DFT results

When the complex formed by gallium-site iron and beryllium in an interstitial position (Fe(Ga)–Be(i)) in α-GaN (charge +2, spin 5/2, about Cs symmetry, nucleus: Ga with 4 N at 1.93 to 1.95 Å, 3.21 Å from the atom with the most spin, mean of 2 alike) is calculated with r2SCAN on HSE06 geometries, the CQ(⁶⁹Ga) is -6.51 MHz and the spin density integrated over the atom's Voronoi cell is 0.012 electrons.
When the complex formed by oxygen-site carbon and gallium-site calcium (C(O)–Ca(Ga)) in beta-Ga2O3 in No. 12 (charge 0, spin 1/2, on the O site with 3 Ga at a mean 1.91 Å and the Ga site with 6 O at a mean 2.00 Å, about C1 symmetry, nucleus: Ga with 6 O at 1.90 to 2.08 Å, 4.45 Å from the atom with the most spin) is calculated with HSE06, the CQ(⁶⁹Ga) is -11.5 MHz, the electric field gradient asymmetry parameter is 0.56, the spin density integrated over the atom's Voronoi cell is 0.002 electrons, the site-projected net spin of s character (PAW sphere) is 0.001 electrons, the p-projected spin magnetization within the atom's PAW sphere is 0.001 electrons and the d-projected spin magnetization within the atom's PAW sphere is 0.001 electrons.